DFT results

## LiAgMoO4 (lithium silver molybdenum oxide) [I-4], (1 0 0) face, 7.6 Å film
DFT-PBEsol results
EA: 4.1 eV

## Hf-Ru-Pd-Bi compound Hf2RuPdBi2 [I-42d], (0 1 0) face, 4.5 Å film
DFT-PBEsol results
EA: 3.9 eV

## lutetium orthovanadate [P2/c], (0 0 1) face, 7.6 Å film
r2SCAN-L results
EA: 4.8 eV

## Cu2InAlS2Se2 [C2], (100) surface, 8.3 Å film
DFT-PBEsol results
EA: 3.9 eV

## Sr4SbBr5 [C2/m], (0 1 0) face, 9.2 Å film
DFT-PBEsol results
EA: 2.8 eV

## Fr-Zn-Bi compound FrZnBi [P-6m2], (11-20) face, 11.7 Å film
optPBE-vdW results
EA: 3.2 eV

## ZrBrCl, nanosheet
optB86b-vdW results
remark: doubtful
EA: 3.2 eV

## IrSbP [P21/c], (0 1 0) face, 6.2 Å film
DFT-r2SCAN results
EA: 4.6 eV